Computed values

crystal & symmetry & system & functional & remark & result \\
\hline
MgZr$_{2}$Pt$_{2}$ & P4/mbm & neutral vacant Zr site ($\mathrm{Va_{Zr}}$), 30-atom supercell, referenced to the pure elements & HSE & doubtful: it includes the strain energy of another functional's geometry & energy of formation 3.78 eV \\
GaB$_{2}$P$_{3}$ (100) & Imm2 & film thickness 6.7 Å & HSE & - & ionisation energy 5.94 eV \\
elpasolite Cs2NaSbCl6 & - & neutral Sb vacancy, 40-atom cell & GGA-PBEsol & - & theoretical occupied-unoccupied gap 0.085 eV \\
BaSrLaTaO$_{6}$ & Cm & - & WC & doubtful: the cell and its end members may not have kept one structure & mixing energy relative to Ba$_{2}$LaTaO$_{6}$ and Sr$_{2}$LaTaO$_{6}$ in the C2/m structure 4.601 meV atom⁻¹ \\
Ta$_{2}$Ti$_{2}$Mo$_{5}$ & Fmm2 & - & EAM (force field) & - & bulk modulus K 205 GPa \\
La$_{6}$RhTe$_{2}$ & P-62m & - & LDA & - & average DOS within approximately ±0.4 eV of the Fermi level 1.066 states/eV per atom \\
Cu$_{2}$Cr$_{3}$AsS$_{8}$ & R-3m & neutral vacant S site ($\mathrm{Va_{S}}$) (next to 3 Cr and 1 Cu), 28 atoms per supercell & r²SCAN & - & average DOS within approximately ±0.4 eV of the Fermi level 0.203 states/eV per atom; spin polarization ratio near the Fermi energy 40.27 %; net spin magnetisation per cell 16.36 μB; largest atomic spin magnetic moment 2.869 μB \\
Cs$_{2}$SrMnBr$_{6}$ & P-3m1 & - & r2SCAN+rVV10 & - & formation enthalpy -2.11 eV atom⁻¹ \\